Calculated properties

K3Mn2O8 [R-3m] by DFT-r2SCAN -> μ0M 0.058 T, spin polarization of the density of states at the Fermi level 100 %
Na2BeSiO4 [P21/c], P on Si's site, in the growth that favours it most by r2SCAN with HSE06 band edges (remark: further charges may be stable) -> formation energy at the VBM for charge state +1 -3.38 eV, formation energy at the VBM for charge state -1 8.58 eV
Sr6SeS5 [C2/m], interstitial S by r2SCAN+rVV10 with HSE06 band edges -> emission linewidth at 300 K for hole capture by the -2 charge state 0.56 eV
orthorhombic SiP2 [Pbam], substitutional O on the P site (OP), 4g site at (0.17, 0.3, 0) by DD-RSH-CAM -> (+1/0) CTL above the VBM 1.11 eV, (+1/0) CTL below the CBM 0.83 eV, (0/-1) CTL above the VBM 1.57 eV, (0/-1) CTL below the CBM 0.37 eV